Computed values

hybrid DFT (HSE06) predicts that C-on-Ga substitution close to the Al2O3/GaN(0001) heterointerface (depth 3.3 Å in the GaN, Ga-polar (0001) face against Al2O3, interface 1) (remark: one site in one model; includes a wider rearrangement of the stack; involves a charge at which the stack's own anions bond to each other; an unsure charge correction; this method missed its lab check) has a Fermi level position above the GaN VBM where the stable charge state changes between +4 and +3 of 0.56 eV and a Fermi level position above the GaN VBM where the stable charge state changes between +3 and +1 of 1.46 eV.
DFT (r2SCAN) predicts that V_Ga near the interface of SiO2 on polar GaN surfaces (GaN side of interface 1, the Ga-face (0001) of GaN facing SiO2, 0.6 Å in, 3 N and 1 O neighbours) (remark: one site in one model; includes a wider rearrangement of the stack; the same calculation in HSE06 missed its lab check) has a Fermi level position above the GaN VBM where the stable charge state changes between +1 and -2 of 1.98 eV.
DFT (r2SCAN) gives a Si dangling bond (backed by three N) with added SH near the interface of Si3N4 on the polar faces of GaN (1.0 Å into the amorphous Si3N4 from interface 2, the N face, (000-1), of GaN against Si3N4) (remark: one site in one model; one charge is only metastable; the glass itself may hold the carrier; a lower structure may be missing; the passivant also bonds to other atoms; the passivant doesn't stay bonded at the defect; the defect moves or rebonds away from this site; the same calculation in HSE06 missed its lab check) a Fermi level position above the GaN VBM where the stable charge state changes between +3 and +2 of 0.07 eV.
DFT (r2SCAN) gives Ga vacancy (V_Ga) near the heterojunction of pseudomorphic Al0.5Ga0.5N with GaN(0001) (1.6 Å deep on the Al0.5Ga0.5N side of interface 1 with Ga-polar (0001) GaN, 4 N neighbours) (remark: one site in one model; the same calculation in HSE06 missed its lab check) a Fermi level position above the GaN VBM where the stable charge state changes between 0 and -1 of 0.88 eV, a Fermi level position above the GaN VBM where the stable charge state changes between -1 and -2 of 1.29 eV and a Fermi level position above the GaN VBM where the stable charge state changes between -2 and -3 of 1.67 eV.